Simulation summary

Formula; Case; Theory; Mn solute magnetic moment [μB]
Mn at the Σ17 (410)[001] symmetric tilt grain boundary in fcc Cu; substituting for Cu, 1.26 solute atoms per nm²; GGA-PBEsol; 3.91